First-principles data

Formula, System, Method, Remark, Formation energy with μ_Ti set to the energy of an isolated Ti atom [eV]
interstitial Ti in amorphous Si3N4, "charge 0, mean over cells' lowest sites", HSE06 on r2SCAN geometries, not checked against measurements; a learned potential made the glass; the guest binds to a flaw of the glass in some cells; the glass settled further in some cells, -4.48